Calculated properties

1. Ti2CN (space group I4_1/amd, #141), Ga_{i} diffusion, atomically ordered alloy: DFT-r2SCAN (remark: not checked against measurements) migration energy along [100] 1.18 eV, 3D migration barrier 1.99 eV, transition-state solution energy of Ga, highest saddle, vs. elemental bulk Ga 10.17 eV
2. otherwise unpassivated Ge(001)-(2×1), reaction SnH2* → SnH* + H* (decomposition of an adsorbed fragment; the group's H moves to a surface Ge atom that is bonded to its site) bridging neighbouring atoms of two dimers in one row (Ge and Ge), surface cell area 2.56 nm²: transition-state theory on RPBE//r²SCAN+rVV10 (remark: r2SCAN+rVV10 missed its lab check on barriers; a state with two lone dangling bonds may have a lower, spin-polarized form; the surface rearranged as it relaxed) log10 k (k in s⁻¹) at 300 °C 7.4, log10 k (k in s⁻¹) at 400 °C 8.2, log10 k (k in s⁻¹) at 500 °C 8.7
3. Si3N4(0001) (beta phase) with surface concentrations of 6.0 × 10¹⁴ Cl/cm² and 6.0 × 10¹⁴ NH/cm², etch step Cl2(g) → Cl (near the surface, with no covalent bond to it) + Cl (on the site's own Si), with the surface's Si-Cl parted, which frees Cl, where Cl isn't free, but shares its unpaired electron with Cl, 2.6 Å away (the first reaction of Cl2 near the Si-N back bond (to *N) of (*N)2(*NH)SiCl), surface unit cell of 1.50 nm²: HSE06-D3(BJ)//r²SCAN+rVV10 with a CCSD(T) cluster correction (remark: not checked against measurements) ΔE_ads before reaction (negative if bound) -0.21 eV
4. 4H-SiC (space group P63mc), Mg on Si's site next to Mg on Si's site, 4H polytype, charge 0, spin 2, on the hexagonal site of Si and the quasi-cubic site of Si, about C1 symmetry, nucleus: C with 2 Si at 1.81 to 1.82 Å and 2 Mg at 2.06 to 2.09 Å, with the most spin: DFT-HSE06 (remark: a state with opposed spins is lower; the ground state is unsure) ¹³C hyperfine A-tensor eigenvalue closest to zero 3.13 MHz, intermediate-magnitude principal value of the ¹³C hyperfine tensor -3.28 MHz, largest-magnitude principal value of the ¹³C hyperfine tensor 36.9 MHz, core contribution to A_iso(¹³C) -18.5 MHz